When KGaGe (space group P63/mmc) is calculated with PBEsol, the shear modulus (Hill average) is 23.96 GPa, the Young's modulus (Hill average) is 57.70 GPa, the elastic constant C11 is 109.0 GPa, the elastic constant C12 is 27.43 GPa and the elastic constant C13 is 4.55 GPa. We ran r²SCAN+D3(BJ)-ATM on V2Ta Laves phase (space group Fd-3m) (under biaxial strain of +0.8% in the (111) plane) and found that its density of states within about 0.2 eV of the Fermi level is 1.504 states/eV per atom, its energy relative to the unstrained cell is 0.615 meV/atom and its mean in-plane stress, positive in tension is 1.260 GPa. When FeCrTi2 (space group Fm-3m) is calculated with r²SCAN+SOC (remark: doubtful), the density of states within about 0.2 eV of the Fermi level is 0.854 states/eV per atom, the largest spin moment on one atom is 2.303 μB and the largest orbital moment on one atom, in size is 0.021 μB. When Nb2NiAl3 (space group R-3m) is calculated with r2SCAN, the density is 6.079 g/cm³, the mean distance to the nearest neighbour is 2.592 Å, the lattice constant a is 5.113 Å, the lattice constant c is 11.78 Å and the mean distance from the Nb site to its 16 nearest neighbours is 2.972 Å. We ran v2-sregTM on Sc2ZrAlN (space group P4/mmm) and found that its density of states within about 0.2 eV of the Fermi level is 0.514 states/eV per atom. When InAgZr2 (space group Pmmm) is calculated with r2SCAN, the density of states within about 0.2 eV of the Fermi level is 0.811 states/eV per atom, the mean Fermi velocity is 4.446 10⁵ m/s, the Drude plasma energy (mean over directions) is 5.155 eV and the resistivity times mean free path, ρλ (mean over directions) is 10.16 10⁻¹⁶ Ω m². We ran r2SCAN on CaPb3F8 (space group Pm-3m) and found that its highest zone-centre vibration of the computed cell is 351.4 cm⁻¹ and its energy of mixing from CaF2 and PbF2 in the Fm-3m structure is 13.75 meV/atom. When I8Br3Cl (space group P1) is calculated with rVV10, the hole mass (harmonic mean over directions) is 1.762 m_e, the shear modulus (Hill average) is 4.60 GPa, the Young's modulus (Hill average) is 12.22 GPa, the highest zone-centre vibration of the computed cell is 205.8 cm⁻¹, the energy of mixing from I2Br and I2Cl in the P1 structure is 3.243 meV/atom and the Poisson's ratio (Hill average) is 0.327. We ran HSE06 on Ba2V2Se2OF2 (space group I4/mmm) (remark: not the ground state; without LO-TO splitting) and found that its highest zone-center phonon is 375 cm⁻¹. We ran PET-OMat-S (machine-learned potential) on GaPdPt2 (space group P4/mmm) and found that its volume is 15.2 Å³ per atom. When Sc2O2S (space group P-3m1) is calculated with DSH, the calculated band gap is 3.87 eV. When wurtzite-derived MoZn3N4 is calculated with HSE06, the calculated smallest direct gap is 3.564 eV.